First-principles data

* In$_{4}$AsP$_{3}$ (I$\bar{4}$2m, no. 121): an optimally tuned hybrid (PBE-based, with a spin-orbit correction) theoretical E$_{g}$,dir − E$_{g}$,fund (OT hybrid functional) 0.00 eV
* Mg$_{2}$CaF$_{6}$ (C2/m, no. 12): an optimally tuned hybrid (PBE-based) theoretical E$_{g}$,dir − E$_{g}$,fund (OT hybrid functional) 0.01 eV, tuned short-range Hartree–Fock exchange fraction 47.5 %, quadratic spread of the Wannier function used to tune the functional 0.59 Å²
* PdY$_{2}$BaO$_{5}$ (P4/mbm, no. 127): an optimally tuned hybrid (PBE-based, with a spin-orbit correction) theoretical E$_{g}$,dir − E$_{g}$,fund (OT hybrid functional) 0.15 eV
* BaAs2 (Pc): an optimally tuned hybrid (PBE-based, with a spin-orbit correction) theoretical E$_{g}$,dir − E$_{g}$,fund (OT hybrid functional) 0.04 eV
* AuAsS (Pca2$_{1}$, no. 29): an optimally tuned hybrid (PBE-based, with a spin-orbit correction) theoretical E$_{g}$,dir − E$_{g}$,fund (OT hybrid functional) 0.26 eV
* Cu2ZnSiSeS3 (P1): an optimally tuned hybrid (PBE-based, with a spin-orbit correction) theoretical E$_{g}$,dir − E$_{g}$,fund (OT hybrid functional) 0.00 eV
* ZnLaCsTe$_{3}$ (Cmcm, no. 63): an optimally tuned hybrid (PBE-based, with a spin-orbit correction) theoretical E$_{g}$,dir − E$_{g}$,fund (OT hybrid functional) 0.05 eV
* ZrCuKSe$_{3}$ (Cmcm, no. 63): an optimally tuned hybrid (PBE-based, with a spin-orbit correction) theoretical E$_{g}$,dir − E$_{g}$,fund (OT hybrid functional) 0.00 eV
* Cs$_{2}$Te$_{3}$ (Cmc2$_{1}$, no. 36): an optimally tuned hybrid (PBE-based, with a spin-orbit correction) theoretical E$_{g}$,dir − E$_{g}$,fund (OT hybrid functional) 0.06 eV
* zinc-blende GaP (F-43m): an optimally tuned hybrid (PBE-based, with a spin-orbit correction) theoretical E$_{g}$,dir − E$_{g}$,fund (OT hybrid functional) 0.47 eV
* MgBe2Se3 (Cc): an optimally tuned hybrid (PBE-based, with a spin-orbit correction) theoretical E$_{g}$,dir − E$_{g}$,fund (OT hybrid functional) 0.44 eV
* GeAs$_{4}$Se$_{7}$ (P$\bar{3}$m1, no. 164): an optimally tuned hybrid (PBE-based, with a spin-orbit correction) theoretical E$_{g}$,dir − E$_{g}$,fund (OT hybrid functional) 0.00 eV